Calculated properties

At the r2SCAN+D4 level, CuS in P42/mmc (+3% uniaxial strain along [110]) shows a density of states within about 0.2 eV of the Fermi level of 0.382 states/eV per atom, a mean Fermi velocity of 6.327 10⁵ m/s, an energy relative to the unstrained cell of -0.158 meV/atom and a uniaxial stress, positive in tension of -0.079 GPa.